AuSbTe2 (R3m), -4.5% biaxial strain in the (11-20) plane, other dimensions held
functional: PET-OMAD-S (machine-learned potential)
E(ε) − E(0): 56.45 meV/atom
mean biaxial stress (tension positive): -8.708 GPa

LaSc2RuO6 (R3), +4.5% shear strain between [0001] and [1-100]
functional: HSE06+D3(BJ)-ATM
net magnetic moment μ: 0.1 Bohr magnetons per atom

AlScN2 (P4/mmm), -1% biaxial strain in the (001) plane
functional: DFT (PBE)
min. optical phonon freq. at Γ (imag. as negative): 49.58 cm⁻¹

W2NbTa2C5 (R-3m), at 2.5 GPa
functional: DFT (PBEsol)
electronic density of states near the Fermi level (within about 0.2 eV): 0.320 states/eV per atom

InScN2 (C2/m), +0.5% biaxial strain in the (001) plane
functional: PET-MAD-S 1.6 (machine-learned potential)
average volume per atom: 12 A^3/atom

SnGe (P63mc)
functional: DFT (PBE)
remark: doubtful
electronic density of states near the Fermi level (within about 0.2 eV): 0.037 states/eV per atom

VWN2 (Imm2), +0.8% uniaxial strain along [001]
functional: DFT (PBEsol)
computed band gap: 0.0 eV

KScTi2O6 (Amm2)
functional: DFT (PBEsol)
average electron effective mass: 5.29 m₀

TiRuO4 (Cmmm), on the lattice of ZrTiO4
functional: optB88-vdW
electronic density of states near the Fermi level (within about 0.2 eV): 0.634 states/eV per atom
maximum site-projected spin moment: 0.000 μ_B

TiRh3 (Pm-3m)
functional: DFT (PBEsol)
remark: without LO-TO splitting
highest phonon wavenumber at q = 0 (without LO–TO splitting): 224 cm⁻¹

Ge3C (P-4m2), +2.4% biaxial strain in the (110) plane
functional: MACE-MPA-0 (machine-learned potential)
average volume per atom: 17 A^3/atom

PtZrSe3Te, two-dimensional structure, -1% biaxial strain in its plane
functional: DFT (PBE)
work function Φ: 4.4 eV